Simulation summary

Formula & Space group & Functional & Remark & Formation energy [eV per atom] \\
\hline
Al₆CoRu₅ & Cmmm & r²SCAN+rVV10 & doubtful: it includes the strain energy of another functional's geometry & -0.67 \\
V6Fe7 & R-3m & SevenNet-0 (machine-learned potential) & - & -0.23 \\